Within PBE+U, Eu2Ir3Ga9 [Cmcm, No. 63] is found to have a net magnetic moment μ of 0.00 Bohr magnetons per atom.
Within PBE, ZnS [R3m, No. 160] (+3% [11-20]/[0001] shear strain) is found to have a conduction-band effective mass of 0.17 mₑ. Measurements on unstrained ZnS (phase not stated) find an electron mass of 0.28 m_e (at Γ).